When the gas-phase dissociation c-C5HF7⁻ → C5HF6⁻ (SMILES F[C]1C(F)=CC(F)(F)C1(F)F) + F (parent molecule: 1,3,3,4,4,5,5-heptafluorocyclopentene) is calculated with ωB97M-V//ωB97X-D3(BJ) (remark: not checked against measurements), the dissociation energy at 0 K is 2.96 eV.

When diffusion of zirconium-site silicon via zirconium vacancies in m-ZrO2 (path: the lowest for long-range travel within one plane, charge -4) is calculated with r²SCAN (remark: a rival form or path lies close; not checked against measurements), the activation energy for migration under hydrostatic strain, volume change -1.5% is 4.285 eV, the activation energy for migration under hydrostatic strain, volume change +1.5% is 4.790 eV, the Em at +2% biaxial (001) in-plane strain is 4.694 eV, the migration energy at -1% strain under uniaxial stress along [100] is 4.532 eV and the migration energy at +1% strain under uniaxial stress along [100] is 4.576 eV.

When a surface Hf atom (bonded to 6 O, and to 2 C of the adsorbate; 1.1 Å below the adsorbate-free surface's top heavy atom) beside intact adsorbed C2H4 on bare m-HfO2(-111) surface (coverage 0.76 per nm²) is calculated with HSE06 ΔSCF on r2SCAN+rVV10 geometries (remark: its lab check passed, but had no case like this; its calibration, in a metal, may not carry over; less sure for a transition metal in a compound), the binding energy Eb of the hafnium 4f7/2 level with respect to the vacuum level of the surface without adsorbates (calibrated to one measured line) is 21.87 eV.

When the reaction RuO(cod)* → Ru(cod)* + O* on Ru(0001) (cod: 1,5-cyclooctadiene) is calculated with rev-vdW-DF2 (remark: this method missed its lab check), the ETS − EIS, with the adsorbed reactant as initial state is 0.27 eV.

When B on C's site next to B on Si's site in 3C-SiC [F-43m] (in its lowest form at each charge) is calculated with r²SCAN (remark: not checked against measurements), the lowest principal elastic dipole moment at charge 0 (positive sign: defect expands the lattice) is -0.3 eV, the intermediate eigenvalue of the elastic dipole tensor in charge state 0 (positive for lattice expansion) is 0.3 eV and the highest principal component of the elastic dipole tensor, P_max (charge state 0, positive for expansion of the host) is 0.3 eV.

We ran r2SCAN ΔSCF on r2SCAN+rVV10 geometries on a surface Ti atom (bonded to 5 N, and to F of the adsorbate; level with the adsorbate-free surface's top heavy atom; one of 4 alike) beside intact adsorbed MoF6 on bare TiN(100) (coverage 0.86 per nm²) (remark: its lab check passed, but had no case like this) and found that its XPS chemical shift of Ti 2p3/2 from the substrate component is 0.24 eV, its Ti 2p3/2 initial-state shift vs. the substrate line is 0.22 eV and its final-state contribution to the Ti 2p3/2 core-level shift relative to the substrate peak is 0.02 eV.

When H_i in a melt-quenched a-InGaZnO4 model, dT/dt = -3 K/ps during the quench (mean over samples) is calculated with HSE06 + transition-state theory with r2SCAN prefactors (remark: a learned potential made the glass; the activation energy is too high, to judge by measurements), the log10 of the defect diffusion coefficient in cm²/s for charge state +1 at 100 °C is -17.9, the log10 of the defect diffusion coefficient in cm²/s for charge state +1 at 200 °C is -14.4, the log10 of the defect diffusion coefficient in cm²/s for charge state +1 at 300 °C is -12.1 and the log10 of the defect diffusion coefficient in cm²/s for charge state +1 at 400 °C is -10.5.

We ran PBEsol on polar orthorhombic ZrO2 (space group 29) with a cation-site Ti fraction of 25% (stress-free, one quasi-random Zr24Ti8O64 cell, single domain, axis 1 the long one and 3 along the polarization as counted from fluorite) (remark: not checked against measurements; uncertain, as one strain is very soft) and found that its piezoelectric tensor component d31 is -22.1 pm/V, its piezoelectric tensor component d32 is -5.2 pm/V, its piezoelectric tensor component d15 is -21.5 pm/V and its piezoelectric tensor component d24 is 11.3 pm/V.

We ran scalar-relativistic CCSD(T) on an isolated neutral Y–Tc atom pair (lowest electronic state found, head-on collision, by centre-of-mass energy) (remark: not checked against measurements; less sure, as one determinant describes the pair poorly) and found that its distance of closest approach r0 at E = 1 eV is 1.749 Å, its distance of closest approach r0 at E = 3 eV is 1.673 Å and its distance of closest approach r0 at E = 1000 eV is 0.661 Å.

We ran PBE0-D3(BJ)//ωB97X-D3(BJ) on the gas-phase ion-pair formation e⁻ + MoCl4(PMe3) → MoCl4⁻ + PMe3⁺ + e⁻ (remark: not checked against measurements) and found that its 0 K thermochemical threshold energy is 6.41 eV.

When the Nb⁻ + Cl channel of DEA to gaseous NbCl is calculated with B2GP-PLYP-D3(BJ)//ωB97X-D3(BJ) (remark: not checked against measurements; an atom's spin-orbit lowering may be too small), the 0 K thermochemical threshold energy is 3.90 eV.

We ran transition-state theory on ωB97M-V//r2SCAN+rVV10 on tricarbonyl(1,3-cyclohexadiene)ruthenium adsorbed on amorphous SiO2 with 4.1 OH per nm² (1.45 nm² cell) (remark: not checked against measurements; one patch of a glass that a learned potential made; the slab has a lower form) and found that its Ea(molecular desorption, 250 °C) in the Arrhenius rate law is 0.85 eV, its log10 k_des (k_des in s⁻¹) for desorption of the intact molecule at 150 °C is 8.9, its log10 k_des (k_des in s⁻¹) for desorption of the intact molecule at 250 °C is 10.8, its log10 k_des (k_des in s⁻¹) for desorption of the intact molecule at 350 °C is 12.1 and its log10 k_des (k_des in s⁻¹) for desorption of the intact molecule at 450 °C is 13.0.

When an O vacancy with added H near the interface of amorphous HfO2 on amorphous InGa3Zn2O8 (2.0 Å into the amorphous HfO2 from interface 1) is calculated with r²SCAN (remark: one site in one model; shallow levels aren't counted; the passivant doesn't stay bonded at the defect; includes a wider rearrangement of the stack), the charge state stable throughout the band gap of amorphous InGa3Zn2O8 is 3 e.

We ran transition-state theory on rev-vdW-DF2//r2SCAN+rVV10 on the reaction [C2H3O2]* + Ru(tmm)(CO)3 → [C2H3O2]Ru(tmm)(CO)2* + CO (Ru(tmm)(CO)3 = tricarbonyl(trimethylenemethane)ruthenium) at a full inhibitor layer of acetic acid (bound by AcOH + OH* → C2H3O2* + H2O; 3.9 per nm²) on amorphous Ta2O5 with 4.7×10¹⁴ OH/cm² (1.27 nm² cell, gas at 10 Pa) (remark: not checked against measurements; from a constrained structure, not a true saddle; one patch of a glass that a learned potential made; the slab has a lower form; with estimated vibrations) and found that its log₁₀ of the net reaction rate per surface site (s⁻¹) at 150 °C, side reactions ignored is -15.5, its log₁₀ of the net reaction rate per surface site (s⁻¹) at 250 °C, side reactions ignored is -12.7 and its log₁₀ of the net reaction rate per surface site (s⁻¹) at 350 °C, side reactions ignored is -10.7.

We ran HSE06 on a near-interface N dangling-bond defect (N bonded to two Si) with additional H in Si3N4/Si(001) (4.1 Å into the amorphous Si3N4 from interface 2) (remark: one site in one model; a lower structure may be missing; not checked against measurements) and found that its energy gain on capture of a free H atom (positive if bound) without change of the charge state 0 is 4.60 eV, its H detachment energy to a free atom (electron chemical potential at the Si valence band top, positive if bound) is 4.32 eV, its binding energy referenced to a single H atom in vacuum (Fermi level midway between the Si VBM and CBM, positive for exothermic binding) is 3.75 eV and its dissociation energy to release a free H atom with the Fermi level at the CBM of Si (positive if bound) is 3.19 eV.

We ran binary-encounter-Bethe (BEB) theory on Hartree-Fock orbitals with an ωB97M-V threshold on gaseous Y(SH) (name: (sulfanyl)yttrium) (remark: not checked against measurements; Hartree-Fock's electronic state may differ from DFT's) and found that its ionization rate constant Kiz for Maxwellian electrons at Te = 2 eV is 2.8e-15 m³/s, its ionization rate constant Kiz for Maxwellian electrons at Te = 3 eV is 1.1e-14 m³/s, its ionization rate constant Kiz for Maxwellian electrons at Te = 5 eV is 4.1e-14 m³/s and its ionization rate constant Kiz for Maxwellian electrons at Te = 10 eV is 1.3e-13 m³/s.